formula, space group, system, functional, remark, result
MgTlO6I, "P312, trigonal", pressurized to 16 GPa, hybrid DFT (HSE06), without LO-TO splitting, highest Γ-point phonon frequency 818 1/cm
barium gold tin selenide BaAu2SnSe4, "I222, orthorhombic", -, rSCAN, doubtful: it includes the strain energy of another functional's geometry, E_form -0.81 eV per atom
scandium aluminum nitride Sc3AlN4, "Amm2, orthorhombic", -, optPBE-vdW, -, mean atomic volume 14.1 Å³/atom
N2O, "Pnma, orthorhombic", -, HSE06+D3(BJ), -, theoretical minimum direct band gap 7.883 eV
Al2SiS, "I-42d, tetragonal", +1% uniaxial strain parallel to [100], DFT (LDA), -, theoretical minimum direct band gap 1.465 eV
In3Ga5P2As6, R3m, +1.2% shear strain between [1-100] and [0001], DFT-PBEsol, -, lowest zone-centre optic mode frequency (negative when imaginary) 25.61 1/cm
Nb-Zn compound Nb2Zn, "P4/nmm, tetragonal", -, PET-OMAD-S (machine-learned potential), without LO-TO splitting, highest Γ-point phonon frequency 204 1/cm
Li-Zr-Ir-Pb compound LiZrIrPb, "F-43m, cubic", -, DFT-PBEsol, -, "C44 86.05 GPa; isotropic Poisson ratio (VRH) 0.304; speed of sound (longitudinal, polycrystalline) 4.322 km/s; transverse elastic wave velocity in the polycrystal 2.292 km/s; Debye temperature Θ_D from the average sound velocity 295.7 K"